DFT results

[rVV10] HgPF6Br (space group P1): G_VRH = 7.20 GPa, Young's modulus (Voigt–Reuss–Hill average) = 19.69 GPa, Poisson's ratio νH in the Hill approximation = 0.368